First-principles data

| compound | space group | method | result |
|---|---|---|---|
| CuLa2TlSe4 | Cmcm | r2SCAN+rVV10 | mass per unit volume 6.32 g/cm^3; energy relative to the most stable decomposition products 20 meV per atom; cohesive energy 4.80 eV per atom |
| Sc3B4 | R-3m | DFT-LDA | mass per unit volume 3.65 g/cm^3; density of states at the Fermi energy 0.72 per eV per atom |